Calculated properties

## Cu4Ce3Si4 in Immm, #71
r²SCAN results
atomic volume: 18.5 A^3/atom

## AgGdBaTe3 in Cmcm, #63
r²SCAN+rVV10 results
atomic volume: 32.4 A^3/atom